Calculated properties

Compound  Symmetry  Method  Mass per unit volume [g/cm^3]  Mean NN distance [Å]  Length of lattice vector a [Å]  Unit-cell edge length b [Å]  Cell length c [Å]  Lattice angle β of the conventional cell [°]
monoclinic Cd2 S1 Se1 Te6 Zn6  Cm, monoclinic  hybrid DFT (HSE06)  5.439  2.582  28.27  4.326  7.488  95.05